Simulation summary

formula; space group; case; functional; remark; result
LuN; Fm-3m; -; PBE; -; "polycrystalline shear modulus in the Voigt-Reuss-Hill approximation 146.0 GPa; aggregate Young's modulus Y (VRH) 344.7 GPa; single-crystal elastic constant C11 367.7 GPa; single-crystal elastic constant C12 85.48 GPa; single-crystal elastic constant C44 149.4 GPa; Poisson's ratio (Hill) 0.180"
hafnium tantalum selenide HfTaSe₄; #164; -; LDA; -; N(E) within ~0.4 eV of EF 0.366 states/eV per atom
GeSe₆Sn₂; -; neutral Sn on the Se site (next to 1 Ge and 2 Sn) in a sheet, 27-atom supercell; HSEsol; doubtful; IP 5.04 eV
In5GaTe6; -; sheet; r²SCAN; -; "mean nearest-neighbour distance 2.749 Å; vertical height h between the lowest and highest atoms 5.442 Å; a 7.438 Å; average distance between Ga and its 4 nearest neighbours 2.677 Å; average distance between In and its 4 nearest neighbours 2.829 Å"